First-principles data

When TaCrC2 (space group P4/mmm) is calculated with PET-OMat-S (machine-learned potential), the volume is 10.3 Å³/atom. When a sheet of Ga2TeSe (+1.5% uniaxial strain along a shortest lattice vector) is calculated with PBE, the energy relative to the unstrained cell is 1.211 meV/atom and the uniaxial stress, positive in tension is 0.831 N/m. When trigonal ordered HgS0.5Se0.25Te0.25 (space group P3m1) is calculated with PBE0 (remark: doubtful: the run may have ended in a false, metastable or unconverged electronic or spin state), the theoretical smallest direct gap is 0.768 eV. When Sn3S4Se2 (space group P-3m1) (+1.5% biaxial strain in the (0001) plane, other dimensions held) is calculated with PBE+D3(BJ), the hole mass (harmonic mean over directions) is 0.728 m_e.